Simulation summary

At the r2SCAN+rVV10 with HSE06 band edges level, an Al antisite on the Ga site in AlGaSr2Se5 (space group Cmc21) shows a charge-state transition level (+/0) referenced to the VBM of 0.13 eV and a charge-state transition level (+/0) under the CBM of 2.14 eV.

At the hybrid DFT (HSE06) level, a B vacancy in BaB2Se4 (space group Cccm) shows a charge-state transition level (2+/+) referenced to the VBM of 0.20 eV, a charge-state transition level (2+/+) under the CBM of 2.34 eV, a charge-state transition level (+/0) referenced to the VBM of 0.95 eV, a charge-state transition level (+/0) under the CBM of 1.59 eV, a charge-state transition level (0/-) referenced to the VBM of 1.07 eV and a charge-state transition level (0/-) under the CBM of 1.47 eV.

According to DD-RSH-CAM, a S dopant on an O site in OII-hafnia (4c site (0.48, 0.25, 0.84)) (remark: further charges may be stable) has a charge-state transition level (4+/2+) referenced to the VBM of 1.86 eV, a charge-state transition level (4+/2+) under the CBM of 3.80 eV, a charge-state transition level (2+/0) referenced to the VBM of 2.11 eV and a charge-state transition level (2+/0) under the CBM of 3.56 eV.

According to hybrid DFT (HSE06), H at an interstitial site in corundum-type indium(III) oxide has a charge-state transition level (+/0) referenced to the VBM of 2.72 eV and a charge-state transition level (+/0) under the CBM of 0.02 eV.